Calculated properties

With r²SCAN, we obtain for Hᵢ in orthorhombic HfTiP [#62] a binding energy for single-H insertion of 0.44 eV and a ΔV on adding one H atom of 2.2 Å3.
With r²SCAN, we obtain for Hᵢ in rhombohedral Ni₂Ga₃Ge [#160] a binding energy for single-H insertion of -0.72 eV, a ΔV on adding one H atom of 3.1 Å3 and a total magnetic moment of the cell with one extra H atom relative to the pristine cell of 0.00 μ_B.
With r²SCAN, we obtain for interstitial H in ScHf2N3 [P-3m1] a binding energy for single-H insertion of -1.47 eV, a ΔV on adding one H atom of 3.6 Å3 and a total magnetic moment of the cell with one extra H atom relative to the pristine cell of 0.00 μ_B.
Calculations on Hᵢ in orthorhombic HfZr₅N₃ [#65] with r²SCAN yield a binding energy for single-H insertion of 0.62 eV, a ΔV on adding one H atom of -0.8 Å3 and a total magnetic moment of the cell with one extra H atom relative to the pristine cell of 0.00 μ_B.
Calculations on Hᵢ in rutile SnO₂ [#136] with r²SCAN (remark: may include the filling of a band) yield a binding energy for single-H insertion of -0.62 eV.
Calculations on Hᵢ in cubic Sc₃SbTe₃ [#214] with r2SCAN+rVV10 yield a binding energy for single-H insertion of -1.11 eV, a ΔV on adding one H atom of 4.1 Å3 and a total magnetic moment of the cell with one extra H atom relative to the pristine cell of 0.00 μ_B.
Calculations on Hᵢ in tetragonal Nb₃B₂ [#127] with r²SCAN yield a binding energy for single-H insertion of -0.04 eV, a ΔV on adding one H atom of 2.6 Å3 and a total magnetic moment of the cell with one extra H atom relative to the pristine cell of 0.00 μ_B.
With GGA-PBEsol, we obtain for Hᵢ in monoclinic Sc₅HfN₄ [#12] a binding energy for single-H insertion of 0.91 eV, a ΔV on adding one H atom of -0.7 Å3 and a total magnetic moment of the cell with one extra H atom relative to the pristine cell of 0.00 μ_B.
With r²SCAN, we obtain for Hᵢ in tetragonal MgPd₁₄Pt [#123] a binding energy for single-H insertion of 0.10 eV, a ΔV on adding one H atom of 3.9 Å3 and a total magnetic moment of the cell with one extra H atom relative to the pristine cell of -0.84 μ_B.
Calculations on interstitial H in SrMg5Ge2 [Immm] with r²SCAN yield a binding energy for single-H insertion of 0.23 eV, a ΔV on adding one H atom of 1.1 Å3 and a total magnetic moment of the cell with one extra H atom relative to the pristine cell of 0.00 μ_B.
Calculations on Hᵢ in hexagonal PrNiZn [#189] with r²SCAN (remark: 4f moments left out) yield a binding energy for single-H insertion of 0.35 eV, a ΔV on adding one H atom of 4.5 Å3 and a total magnetic moment of the cell with one extra H atom relative to the pristine cell of 0.00 μ_B.
With r²SCAN, we obtain for Hᵢ in tetragonal GdZrCu₄Si₄ [#123] a binding energy for single-H insertion of -0.91 eV, a ΔV on adding one H atom of 2.0 Å3 and a total magnetic moment of the cell with one extra H atom relative to the pristine cell of 0.00 μ_B.
With r²SCAN, we obtain for Hᵢ in trigonal Mn₂Fe(CN)₆ [#162] a binding energy for single-H insertion of -1.30 eV, a ΔV on adding one H atom of -3.1 Å3 and a total magnetic moment of the cell with one extra H atom relative to the pristine cell of 1 μ_B.
With r²SCAN, we obtain for Hᵢ in orthorhombic TbCuGa₂ [#63] (remark: 4f moments left out) a binding energy for single-H insertion of -0.18 eV, a ΔV on adding one H atom of 3.8 Å3 and a total magnetic moment of the cell with one extra H atom relative to the pristine cell of 0.00 μ_B.
With r²SCAN, we obtain for Hᵢ in monoclinic HfZr₅N₅ [#12] a binding energy for single-H insertion of 0.60 eV, a ΔV on adding one H atom of -0.5 Å3 and a total magnetic moment of the cell with one extra H atom relative to the pristine cell of 0.00 μ_B.
With MS2, we obtain for Hᵢ in hexagonal Ag₂Ga [#189] (remark: in a cell of 18 atoms) a binding energy for single-H insertion of -1.22 eV and a ΔV on adding one H atom of 6.8 Å3.
With r²SCAN, we obtain for interstitial H in ScWSi [Pnma] a binding energy for single-H insertion of 0.74 eV, a ΔV on adding one H atom of 0.7 Å3 and a total magnetic moment of the cell with one extra H atom relative to the pristine cell of 0.00 μ_B.
With r²SCAN, we obtain for Hᵢ in rhombohedral Ba₂Mg₁₆In [#160] a binding energy for single-H insertion of 0.27 eV, a ΔV on adding one H atom of -0.3 Å3 and a total magnetic moment of the cell with one extra H atom relative to the pristine cell of 0.00 μ_B.
Calculations on interstitial H in VP4 [C2/c] with r²SCAN yield a binding energy for single-H insertion of -0.56 eV, a ΔV on adding one H atom of -0.9 Å3 and a total magnetic moment of the cell with one extra H atom relative to the pristine cell of 1 μ_B.
With r²SCAN, we obtain for Hᵢ in orthorhombic Pd₃In₂As [#63] a binding energy for single-H insertion of -0.59 eV, a ΔV on adding one H atom of 2.6 Å3 and a total magnetic moment of the cell with one extra H atom relative to the pristine cell of 0.00 μ_B.
Calculations on Hᵢ in orthorhombic La₃Ni₃Zn [#63] with r²SCAN yield a binding energy for single-H insertion of 0.57 eV, a ΔV on adding one H atom of 3.7 Å3 and a total magnetic moment of the cell with one extra H atom relative to the pristine cell of 0.00 μ_B.
With r²SCAN, we obtain for Hᵢ in triclinic Ag₄Zn₃Al₂ [#2] a binding energy for single-H insertion of -0.91 eV, a ΔV on adding one H atom of 4.8 Å3 and a total magnetic moment of the cell with one extra H atom relative to the pristine cell of 0.00 μ_B.
With r²SCAN, we obtain for Hᵢ in tetragonal HfZr₄C₅ [#139] a binding energy for single-H insertion of -0.61 eV, a ΔV on adding one H atom of 2.8 Å3 and a total magnetic moment of the cell with one extra H atom relative to the pristine cell of 0.00 μ_B.
Calculations on Hᵢ in tetragonal Co₄Ni₁₅Ge [#123] with r²SCAN yield a binding energy for single-H insertion of -0.07 eV, a ΔV on adding one H atom of 2.2 Å3, a total magnetic moment of the cell with one extra H atom relative to the pristine cell of -0.82 μ_B and a net magnetic moment reduction caused by one added H atom of 0.82 μ_B.
Calculations on interstitial H in Ca5Ni2Sb [I4/mcm] with r²SCAN yield a binding energy for single-H insertion of 0.88 eV, a ΔV on adding one H atom of -4.6 Å3 and a total magnetic moment of the cell with one extra H atom relative to the pristine cell of 0.00 μ_B.
Calculations on Hᵢ in tetragonal CaNi₉Si₂ [#141] with r²SCAN yield a binding energy for single-H insertion of 0.67 eV, a ΔV on adding one H atom of 1.9 Å3 and a total magnetic moment of the cell with one extra H atom relative to the pristine cell of 1.37 μ_B.
With r²SCAN, we obtain for Hᵢ in tetragonal Zn₇Si₉Sb₁₆ [#81] a binding energy for single-H insertion of 0.14 eV, a ΔV on adding one H atom of -0.5 Å3 and a total magnetic moment of the cell with one extra H atom relative to the pristine cell of 0.00 μ_B.
Calculations on Hᵢ in orthorhombic ErIrP [#62] with r²SCAN (remark: 4f moments left out) yield a binding energy for single-H insertion of -0.22 eV, a ΔV on adding one H atom of 2.8 Å3 and a total magnetic moment of the cell with one extra H atom relative to the pristine cell of 0.00 μ_B.
With r²SCAN, we obtain for Hᵢ in hexagonal Mg₃Pd [#185] (remark: in a cell of 24 atoms) a binding energy for single-H insertion of 0.09 eV and a ΔV on adding one H atom of 2.2 Å3.
Calculations on interstitial H in Nb10Ge7 [P-31m] with r²SCAN yield a binding energy for single-H insertion of 0.11 eV, a ΔV on adding one H atom of 1.1 Å3 and a total magnetic moment of the cell with one extra H atom relative to the pristine cell of 0.00 μ_B.
With r²SCAN, we obtain for Hᵢ in tetragonal YPd₅Al₂ [#139] a binding energy for single-H insertion of -0.24 eV, a ΔV on adding one H atom of 4.3 Å3 and a total magnetic moment of the cell with one extra H atom relative to the pristine cell of 0.00 μ_B.
Calculations on interstitial H in URu2Pt [P4/mmm] with r²SCAN yield a binding energy for single-H insertion of -0.07 eV, a ΔV on adding one H atom of 2.2 Å3 and a total magnetic moment of the cell with one extra H atom relative to the pristine cell of 0.00 μ_B.